Computed values

Cu2CdSiS4 (Pmn21), Te substituting for S (site 2 of 3), 1 in 16 by DFT (PBEsol) => ΔE_sub 1.33 eV
B20 CoSi (P2₁3), point defect Cu_Si, 1 in every 16 substituted by DFT (r2SCAN) => ΔE_sub 1.61 eV
γ-CuTi-type TiAg, point defect Mg_Ti, 1 in every 16 substituted by DFT (r2SCAN) (remark: doubtful) => ΔE_sub 0.73 eV
Zn2SiO4 (I-42d), In substituting for Zn, 1 in 12 by DFT (PBEsol) => ΔE_sub 1.56 eV
L12 FePd₃ (Pm3̄m), point defect Pt_Fe, 1 in every 8 substituted by hybrid DFT (HSE06) (remark: doubtful: it includes the strain energy of another functional's geometry) => ΔE_sub 0.98 eV
AlB₅N₆ (C2), point defect In_B (site 2 of 3), 1 in every 20 substituted by DFT-LDA (remark: doubtful: it includes the strain energy of another functional's geometry) => ΔE_sub 5.94 eV
Ca₂Pt₇GaSi₃ (I4̄m2), point defect Bi_Si (5-fold site), 1 in every 6 substituted by MS-B86bl (remark: doubtful: it includes the strain energy of another functional's geometry) => ΔE_sub 2.55 eV
Y₅Ge₃ (Fmmm), point defect In_Ge (9-fold site), 1 in every 12 substituted by hybrid DFT (HSE06) => ΔE_sub 1.21 eV
Nb₃MnSe₆ (P6₃22), point defect I_Se, 1 in every 24 substituted by DFT (r2SCAN) => ΔE_sub 0.86 eV
Ta2GaC MAX phase (P63/mmc), Ag substituting for Ta, 1 in 16 by DFT (r2SCAN) => ΔE_sub 3.16 eV
La₅Pd₂Al (Fmmm), point defect Pb_Al, 1 in every 4 substituted by DFT (r2SCAN) => ΔE_sub -1.12 eV
Nb2WAlC2 (P63mc), Sn substituting for Al, 1 in 8 by r2SCAN+rVV10 => ΔE_sub 0.86 eV
Cu3In2GaSe6 (C2), Cd substituting for Cu (site 2 of 4), 1 in 6 by DFT-LDA (remark: doubtful: it includes the strain energy of another functional's geometry) => ΔE_sub 0.43 eV
LuAuIn (P31m), point defect Ga_Au (next to 3 In and 6 Lu), 1 in every 9 substituted by hybrid DFT (HSE06) (remark: doubtful: it includes the strain energy of another functional's geometry) => ΔE_sub 0.90 eV
HfMoSi (P31m), point defect Nb_Mo, 1 in every 9 substituted by DFT (PBEsol) => ΔE_sub 0.12 eV
α-TiAu, point defect Zn_Ti, 1 in every 16 substituted by DFT (PBEsol) => ΔE_sub 1.07 eV
Sc₄AsS₂ (P2₁/m), point defect Ge_As, 1 in every 4 substituted by hybrid DFT (HSE06) => ΔE_sub 0.90 eV
InB4P5 (Imm2), Cd substituting for In, 1 in 5 by PET-OMAD-S (machine-learned potential) => ΔE_sub -0.17 eV
AcHBrI (R3m), point defect S_Br, 1 in every 7 substituted by PET-OMat-S+D3(BJ) (machine-learned potential) => ΔE_sub 1.34 eV
Bi₂S₃O₁₂ (C2/c), point defect Nb_S (site 1 of 2), 1 in every 6 substituted by r2SCAN+D3(BJ)-ATM (remark: doubtful: the cell isn't fully relaxed) => ΔE_sub -1.34 eV
SrAu₂In (R3̄m), point defect Sn_In, 1 in every 8 substituted by DFT (r2SCAN) => ΔE_sub 0.18 eV
Ti₃Nb₂Ru₅ (P1̄), point defect Zr_Nb, 1 in every 6 substituted by vdW-DF3-opt2 (remark: doubtful: it includes the strain energy of another functional's geometry) => ΔE_sub -0.74 eV
BaN3Cl (P21/m), P substituting for N (3-fold site), 1 in 18 by MACE-MPA-0 (machine-learned potential) => ΔE_sub 1.80 eV
α-Bi, point defect Co_Bi, 1 in every 32 substituted by DFT (r2SCAN) => ΔE_sub 2.57 eV